Computed values

ScAlAs2 (scandium aluminum arsenide) (P3m1) was studied in r2SCAN meta-GGA (remark: without LO-TO splitting), where its maximum zone-center phonon frequency (no LO-TO splitting) equals 333 cm^-1.
Within SevenNet-0 (machine-learned potential), the Ir-Ni-Cu-Al compound IrNi3CuAl5 (P4mm) (remark: without LO-TO splitting) is found to have a maximum zone-center phonon frequency (no LO-TO splitting) of 345 cm^-1.
MgPbSe2 (magnesium lead selenide) (R3m) was studied in DFT (PBEsol) (remark: without LO-TO splitting), where its maximum zone-center phonon frequency (no LO-TO splitting) equals 268 cm^-1.
Within MACE-MPA-0 (machine-learned potential), LaAg3Si2 (lanthanum silver silicide) (P6/mmm) (remark: without LO-TO splitting) is found to have a maximum zone-center phonon frequency (no LO-TO splitting) of 235 cm^-1.
Within PET-MAD-S 1.6 (machine-learned potential), In3Ga2AlN6 (indium gallium aluminum nitride) (Cm) (remark: without LO-TO splitting) is found to have a maximum zone-center phonon frequency (no LO-TO splitting) of 712 cm^-1.
GaBAsP (R3m) (+1.5% uniaxial strain along [1-100]) was studied in r2SCAN+rVV10 (remark: without LO-TO splitting), where its maximum zone-center phonon frequency (no LO-TO splitting) equals 718 cm^-1.
Mg3PAs (Pmm2) was studied in PBE+D3 (remark: without LO-TO splitting), where its maximum zone-center phonon frequency (no LO-TO splitting) equals 370 cm^-1.
CaMg2PBi (P3m1) was studied in PET-OMAD-S (machine-learned potential) (remark: without LO-TO splitting), where its maximum zone-center phonon frequency (no LO-TO splitting) equals 286 cm^-1.